{"formula": "Cs₅Nb₂S₄Br₉", "sg": "Immm, No. 71", "case": "neutral interstitial Nb, 40-site supercell", "xc": "HSE06", "displacement d_max of the most displaced host atom [Å]": 1.749}
{"formula": "Ba3Fe3Si2TaO14", "sg": "P321", "case": "neutral Si interstitial, 46-atom cell", "xc": "r2SCAN", "remark": "not the ground state", "displacement d_max of the most displaced host atom [Å]": 2.201}
{"formula": "Hg6SeTe5", "sg": "Pm", "case": "neutral H interstitial, 24-atom cell", "xc": "PBEsol", "displacement d_max of the most displaced host atom [Å]": 0.842}
{"formula": "Ni₂AlO₄ (nickel aluminum oxide)", "sg": "I4₁/amd, No. 141", "case": "neutral interstitial B, 28-site supercell", "xc": "r2SCAN", "displacement d_max of the most displaced host atom [Å]": 0.362}
{"formula": "HfGe₃O₈", "sg": "C2/m, No. 12", "case": "neutral interstitial H, 36-site supercell", "xc": "r2SCAN", "displacement d_max of the most displaced host atom [Å]": 0.205}
{"formula": "TaNb₅AsP₅", "sg": "P1, No. 1", "case": "neutral interstitial P, 48-site supercell", "xc": "r2SCAN", "displacement d_max of the most displaced host atom [Å]": 0.318}
{"formula": "Au4Ag", "sg": "I4/mmm", "case": "neutral Ag interstitial, 25-atom cell", "xc": "r2SCAN", "displacement d_max of the most displaced host atom [Å]": 1.220}
{"formula": "SrLa₂AlO (strontium lanthanum aluminum oxide)", "sg": "P4/mmm, No. 123", "case": "neutral interstitial La, 30-site supercell", "xc": "r2SCAN", "displacement d_max of the most displaced host atom [Å]": 1.007}
{"formula": "PdSi2P3", "sg": "Imm2", "case": "neutral Si interstitial, 30-atom cell", "xc": "r2SCAN", "displacement d_max of the most displaced host atom [Å]": 0.335}
{"formula": "CsSnF₂Br", "sg": "Cm, No. 8", "case": "neutral interstitial Li, 35-site supercell", "xc": "PBEsol", "displacement d_max of the most displaced host atom [Å]": 2.523}
{"formula": "InAsO₄", "sg": "Cmcm, No. 63", "case": "neutral O monovacancy (3-fold site), 36-site supercell", "xc": "r2SCAN", "displacement d_max of the most displaced host atom [Å]": 0.249}
{"formula": "intermetallic TaAl₂", "sg": "Pnma, No. 62", "case": "neutral interstitial O, 24-site supercell", "xc": "r2SCAN", "displacement d_max of the most displaced host atom [Å]": 0.241}